Calculated properties

H-adsorbed Ni(111) (θ = 28.9 H/nm², initially adsorbate-free surface), reaction H(g) → H(surface), 0.62 nm² slab cell
functional: RPBE//r²SCAN+rVV10
remark: r2SCAN+rVV10 missed its lab check; its electronic state is in doubt
mean differential reaction energy over the range from zero to this coverage: -2.42 eV

gas-phase reaction CH3CH2CH2CH2CH3 → CH3CH2CH2CHCH2 + H2
functional: rev-vdW-DF2//PBE0-D3(BJ)
remark: not checked against measurements
298 K enthalpy of reaction: 117.4 kJ/mol